DFT results

With r2SCAN, we obtain for interstitial O2 in amorphous In-Ga-O (In:Ga = 1:5) (remark: a learned potential made the glass; not checked against measurements, and a related check on crystals missed) a σ(U) over sites next to voids of 0.38 eV.